First-principles data

Compound, Case, Functional, Remark, Result
RuO₄* → RuO₃* + O* on Ru(0001) already carrying 7.9 × 10¹⁴ NH/cm², 1.02 nm² cell, optB88-vdW//rev-vdW-DF2, "the same calculation in rev-vdW-DF2 missed its lab check on clean surfaces' barriers; the layer rearranges into a higher form than its reference, and a lower one may exist; the top lies below the separated reactants or products", transition-state energy relative to the gas-phase reactant -3.51 eV
reaction Rh(acac)(cod)* → Rh(acac)* + cod* on Rh(111) precovered with 2.5 CH3 per nm², "1.57 nm² cell, acac: acetylacetonate, cod: 1,5-cyclooctadiene", rev-vdW-DF2, this method missed its lab check on clean surfaces' barriers; the search may have missed a lower arrangement of the layer; DFT didn't follow the whole path, transition-state energy relative to the gas-phase reactant -0.92 eV
elementary step N₂H₄* → NH₂NH* + H* over Mo(110) in the presence of 1.7 adsorbed PhEt molecules per nm², "1.75 nm² cell, PhEt: ethylbenzene", r2SCAN+rVV10//rev-vdW-DF2, the same calculation in rev-vdW-DF2 missed its lab check on clean surfaces' barriers; the search may have missed a lower arrangement of the layer; any barrier to entering the layer is left out, transition-state energy relative to the gas-phase reactant -0.92 eV
H loss from SiH₃Cl* to form SiH₂Cl* and H* on the Si-terminated (112) facet of tetragonal-phase MoSi₂ already carrying 16.9 Si adatoms per nm², 1.24 nm² cell, r2SCAN+rVV10//rev-vdW-DF2, the same calculation in rev-vdW-DF2 missed its lab check on clean surfaces' barriers; the layer has a lower arrangement that the search missed; the surface itself rearranges; counts from the reactant's rearranged layer, "transition-state energy relative to the gas-phase reactant 0.05 eV; transition-state destabilization relative to the clean surface, both energies referenced to the gas (positive = less stable) 0.04 eV"
the reaction Ir(acac)3* → Ir(CH3C(O)CC(CH3)O)(acac)2* + H* on Ir(111) precovered with 11.2 Al per nm², "1.61 nm² cell, acac: acetylacetonate", optB88-vdW//rev-vdW-DF2, "the same calculation in rev-vdW-DF2 missed its lab check on clean surfaces' barriers; the surface itself rearranges; the layer rearranges into a higher form than its reference, and a lower one may exist; the search may have missed a lower arrangement of the layer", "transition-state energy relative to the gas-phase reactant -2.52 eV; transition-state destabilization relative to the clean surface, both energies referenced to the gas (positive = less stable) -0.87 eV"
reaction iPr-dad* → 2 CH3CH(CH3)NCH* on Ni/Si-terminated NiSi(111), "iPr-dad: 1,4-diisopropyl-1,4-diazabutadiene", optB88-vdW//rev-vdW-DF2, "the same calculation in rev-vdW-DF2 missed its lab check; the barrier may be too low, as DFT didn't follow the whole path", transition-state energy relative to the gas-phase reactant -2.89 eV
reaction Si2H6* → SiH3SiH2* + H* on Si-terminated CoSi2(111) precovered with 6.3 CH2CHCH2 per nm², 1.12 nm² cell, RPBE//rev-vdW-DF2, "the surface itself rearranges; the search may have missed a lower arrangement of the layer; the barrier may be too low, as DFT didn't follow the whole path; a lower path may have been missed", transition-state energy relative to the gas-phase reactant 2.82 eV
reaction Cu(acac)2* → Cu(CH3C(O)CHC(CH2)O)(acac)* + H* on Al-terminated θ-CuAl2(001) precovered with 2.7 C2H5 per nm², "1.83 nm² cell, acac: acetylacetonate", RPBE//rev-vdW-DF2, the surface itself rearranges, "transition-state energy relative to the gas-phase reactant -0.47 eV; transition-state destabilization relative to the clean surface, both energies referenced to the gas (positive = less stable) 0.87 eV"
surface reaction Al(C₂H₅)₂(acac)(ads) → Al(C₂H₅)₂(ads) + acac(ads) on Al/Ir-terminated IrAl(110), acac: acetylacetonate, RPBE//rev-vdW-DF2, "the barrier may be far too high, as the path may not begin at the reactant's lowest pose", transition-state energy relative to the gas-phase reactant 1.15 eV
reaction Ti(N(CH3)2)4* → Ti(CH3NCH2)(N(CH3)2)3* + H* on Si-terminated C54-TiSi2(111) precovered with 8.8 Si per nm², 1.82 nm² cell, RPBE//rev-vdW-DF2, "the barrier may be far too high, as the path may not begin at the reactant's lowest pose; the search may have missed a lower arrangement of the layer", transition-state energy relative to the gas-phase reactant 1.21 eV